Calculated properties

| compound | symmetry | method | remark | heat of formation [eV atom⁻¹] |
|---|---|---|---|---|
| In2BiSe | Fd-3m, #227 | vdW-DF3-opt1 | doubtful: it includes the strain energy of another functional's geometry | -0.2 |